- cubic MgS(100) on a chalcopyrite CuAlTe2(110) substrate: r2SCAN+rVV10 interfacial work of separation 0.271 J/m2, shortest nearest-neighbour distance across the interface 2.35 angstrom, interfacial dipole -1.58 eV
- monoclinic MoO2(010) on a tetragonal TiAlN2(001) [rock salt (100)] substrate: r2SCAN+rVV10 interfacial work of separation 2.14 J/m2, shortest nearest-neighbour distance across the interface 1.84 angstrom, contact potential difference Φ(MoO2) − Φ(TiAlN2) 4.37 eV
- amorphous Hf2Tm2O7/4H-SiC interface: dielectric-dependent PBE0 (remark: a learned potential made the glass; 4f levels left out) computed E_g,ins 6.10 eV
- KCl(110) covered by Co(0001): r2SCAN+rVV10 interface distance d_int 2.62 angstrom
- tetragonal MoSi2(101) on a tetragonal Bi2O2Te(101) substrate: r2SCAN+rVV10 shortest nearest-neighbour distance across the interface 1.64 angstrom, interfacial dipole 1.88 eV
- Cu host with V solute at T = 650 K: r²SCAN grain-boundary segregation free energy ΔG_seg -0.328 eV, segregation energy at the most favorable site -0.405 eV, volume increase per atom of solute in solid solution 3.91 Å3
- trigonal Ag2BaS2(10-11) on top of monoclinic HfO2(10-1): r2SCAN+rVV10 with HSE06 band edges VBO (Ag2BaS2 − HfO2) 1.95 eV, CBO (Ag2BaS2 − HfO2) -1.73 eV
- P-3m1 BaMg2Bi2(10-11) on F-43m BeTe(110): r2SCAN+rVV10 with HSE06 band edges VBO (BaMg2Bi2 − BeTe) 1.76 eV, CBO (BaMg2Bi2 − BeTe) -0.0537 eV
- WC-type MoP(10-10) on a tetragonal FeGa3(001) substrate: r2SCAN+rVV10 shortest nearest-neighbour distance across the interface 2.08 angstrom, interfacial dipole 1.35 eV
- orthorhombic SrBi2Ta2O9(100) on a cubic GaAs(100) substrate: r2SCAN+rVV10 shortest nearest-neighbour distance across the interface 1.89 angstrom, interfacial dipole 0.266 eV
- hexagonal ZnS(0001)A [4H polytype] on top of hexagonal MgTe(10-10): r2SCAN+rVV10 with HSE06 band edges VBO (ZnS − MgTe) -0.667 eV, CBO (ZnS − MgTe) -0.338 eV
- Ba3Sn2O7 in I4/mmm: evGW0 from r2SCAN E_g^dir (evGW₀) 4.52 eV
- cubic RhSi(100) on a cubic PtAl(100) substrate: r2SCAN+rVV10 interfacial work of separation 3.69 J/m2, shortest nearest-neighbour distance across the interface 2.45 angstrom, contact potential difference Φ(RhSi) − Φ(PtAl) 0.0864 eV
- LaBi (lanthanum monobismuthide) in Fm-3m: r2SCAN+rVV10 mean atomic volume 36 A^3/atom
- rhombohedral RbLaS2(10-11) on top of tetragonal CuGaSe2(110): r2SCAN+rVV10 with HSE06 band edges VBO (RbLaS2 − CuGaSe2) -1.10 eV, CBO (RbLaS2 − CuGaSe2) 0.963 eV
- Fm-3m Pd(110) on Fd-3m Mg2GeO4(110): r2SCAN+rVV10 shortest nearest-neighbour distance across the interface 1.98 angstrom, interfacial dipole -0.909 eV
- tetragonal LaCuOS(001) on top of hexagonal BeO(10-10): r2SCAN+rVV10 with HSE06 band edges VBO (LaCuOS − BeO) 3.65 eV, CBO (LaCuOS − BeO) -3.08 eV
- L12 CuAu3(100) on a cubic TiC(100) substrate: r2SCAN+rVV10 interfacial work of separation 2.61 J/m2, shortest nearest-neighbour distance across the interface 1.95 angstrom, contact potential difference Φ(CuAu3) − Φ(TiC) 0.329 eV
- tetragonal ZrO2(100) on top of TiO2(110) [P42/mnm]: r2SCAN+rVV10 with HSE06 band edges VBO (ZrO2 − TiO2) -0.568 eV, CBO (ZrO2 − TiO2) 1.75 eV
- antimonene monolayer/Sc(0001) interface: r2SCAN+rVV10 with HSE06 band edges (remark: the sheet didn't stay whole; this method failed a lab check: a barrier's change between two contacts, against spectra) electron barrier height 1.07 eV, hole barrier height 0.403 eV
- C2/m NbAs2(20-1) on Fm-3m TbAs(100): r2SCAN+rVV10 interfacial work of separation 1.09 J/m2, shortest nearest-neighbour distance across the interface 2.53 angstrom, contact potential difference Φ(NbAs2) − Φ(TbAs) 1.27 eV
- tetragonal Pb2ZrTiO6(100) [perovskite (110)] on a cubic GeTe(110) substrate, lattice match 2: r2SCAN+rVV10 interfacial work of separation 0.938 J/m2, shortest nearest-neighbour distance across the interface 1.87 angstrom, interfacial dipole -0.454 eV
- cubic ZnSe(110) on a tetragonal HgCdTe2(100) [zincblende (110)] substrate: r2SCAN+rVV10 interfacial work of separation 0.165 J/m2, shortest nearest-neighbour distance across the interface 2.73 angstrom, interfacial dipole 0.281 eV
- cubic ZrO2(111) on a trigonal MgI2(0001) substrate: r2SCAN+rVV10 interfacial work of separation 0.247 J/m2, shortest nearest-neighbour distance across the interface 3.31 angstrom, interfacial dipole 0.0832 eV